{"compound": "α-cristobalite SiO2(101) with 4.9 single silanols per nm²", "system": "band of the Si-O stretch of OH bonded to In and Si (mixed with the motion of the slab's own bonds; one mode per cell) at the reacting site after the step O-H* + InMe3 → O-InMe2* + CH4, 1.6 nm² cell", "method": "rev-vdW-DF2", "remark": "not checked against measurements; the product may have lower forms", "infrared intensity (per cell, field normal to the surface) [km/mol]": 56}
{"compound": "β-Si3N4(0001) with 6.0 NH2 and 6.0 NH per nm²", "system": "band of the antisymmetric deformation of CH3 bonded to Si (6 modes per cell) at the reacting site after the step N-H* + SiMe3Cl → N-SiMe3* + HCl, 1.5 nm² cell", "method": "GGA-PBEsol", "remark": "not checked against measurements; the product may have lower forms", "infrared intensity (per cell, field normal to the surface) [km/mol]": 6.1}
{"compound": "m-HfO₂(-111) surface without adsorbates", "system": "band of the rock of CH3 bonded to Si (the highest in wavenumber of 3 such; 3 modes per cell) at the reacting site after the step SiMe3(NMe2) → SiMe3* + NMe2*, in-plane cell area of 1.3 nm²", "method": "GGA-PBEsol", "remark": "not checked against measurements; the product may have lower forms; rough, from few k-points", "infrared intensity (per cell, summed over both in-plane directions) [km/mol]": 360}
{"compound": "bare Ru(0001)", "system": "band of the C-C stretch of CH bonded to two C and Ru (the 2nd highest in wavenumber of 4 such; one mode per cell) at the reacting site after the step aniline → NHPh* + H* (aniline dissociates at a bond to H), 1.0 nm² cell", "method": "rev-vdW-DF2", "remark": "not checked against measurements; the product may have lower forms", "infrared intensity (per cell, field normal to the surface) [km/mol]": 0.4}
{"compound": "Si (001) (2×1 phase, H-capped elsewhere)", "system": "band of the bend of GeH bonded to Cl and two Si (the higher in wavenumber of 2 such; one mode per cell) at the reacting site before the step Cl* + H* → HCl(g) (with one atom from each of two neighbouring top atoms that aren't dimerised (GeH-Cl and GeH-H); each site atom also has an outer H), in-plane cell area of 2.4 nm²", "method": "GGA-PBEsol", "remark": "not checked against measurements; rough, from few k-points", "infrared intensity (per cell, summed over both in-plane directions) [km/mol]": 0.6}
{"compound": "hydroxylated α-Al₂O₃(0001) surface with 15.3 bridging OH groups per nm²", "system": "band of the Al-O stretch of OH bonded to two Al (mixed with the motion of the slab's own bonds; one mode per cell) at the reacting site after the step O-HfCl3* + H2O → O-HfCl2(OH)* + HCl (earlier: HfCl4 binds at O-H and loses Cl as HCl), in-plane cell area of 1.4 nm²", "method": "r²SCAN+rVV10", "remark": "not checked against measurements; the product may have lower forms; less sure, as it couples to atoms that were held", "infrared intensity (per cell, field normal to the surface) [km/mol]": 5.8}
{"compound": "AlN(10-10) with NH₂ and H coadsorbed one per site on all first-layer Al and N atoms respectively", "system": "band of the rock of NH2 bonded to Al (mixed with the Al-N stretch of NH2 bonded to Al; 6 modes per cell) at the reacting site before the step N-H* + MoO2Cl2 → N-MoO2Cl* + HCl, in-plane cell area of 0.9 nm²", "method": "rev-vdW-DF2", "remark": "not checked against measurements", "infrared intensity (per cell, field normal to the surface) [km/mol]": 64}
{"compound": "fluorinated hexagonal La2O3(0001), with 15.0 F per nm²", "system": "band of the La-F stretch of F bonded to three La (one mode per cell), in-plane cell area of 1.2 nm²", "method": "rev-vdW-DF2", "remark": "not checked against measurements; one of several forms of this termination; less sure, as it couples to atoms that were held", "infrared intensity (per cell, field normal to the surface) [km/mol]": 9.4}
{"compound": "otherwise H-covered 3C-SiC(001)-2×1", "system": "band of the C-H stretch of CH bonded to C and Si (2 modes per cell) at the reacting site after the step C2H2(g) → C2H2* (at the two atoms of one dimer (bare Si and bare Si)), 1.5 nm² cell", "method": "GGA-PBEsol", "remark": "not checked against measurements; the product may have lower forms", "infrared intensity (per cell, field normal to the surface) [km/mol]": 14}
{"compound": "Ge(100)-(2×1) with coadsorbed OH and H (one pair per dimer, all OH along one edge of the dimer row)", "system": "band of the skeletal bend at N bonded to two C and Hf (mixed with the skeletal bend at Hf bonded to three N and O; rock of CH3 bonded to C; 2 modes per cell) at the reacting site after the step O-H* + Hf(NEtMe)4 → O-Hf(NEtMe)3* + HNEtMe, in-plane cell area of 1.3 nm²", "method": "r²SCAN+rVV10", "remark": "not checked against measurements; this method's intensities are noisy on Si and Ge, and weak ones by twofold or more; the product may have lower forms", "infrared intensity (per cell, field normal to the surface) [km/mol]": 3.5}
{"compound": "clean Si0.5Ge0.5(001)-2×1", "system": "band of the Si-H stretch of SiH bonded to two Ge and Si (one mode per cell) at the reacting site after the step GeH4(g) → GeH3* + H* (at the two atoms of one dimer (bare Si and bare Si)), 2.5 nm² cell", "method": "GGA-PBEsol", "remark": "not checked against measurements; the product may have lower forms; rough, from few k-points", "infrared intensity (per cell, summed over both in-plane directions) [km/mol]": 53}
{"compound": "clean Si0.25Ge0.75(001)-2×1", "system": "band of the antisymmetric deformation of SiH3 bonded to Si (2 modes per cell) at the reacting site after the step SiH4(g) → SiH3* + H* (at the two atoms of one dimer (bare Si and bare Si)), in-plane cell area of 2.5 nm²", "method": "rev-vdW-DF2", "remark": "not checked against measurements; the product may have lower forms", "infrared intensity (per cell, field normal to the surface) [km/mol]": 4.0}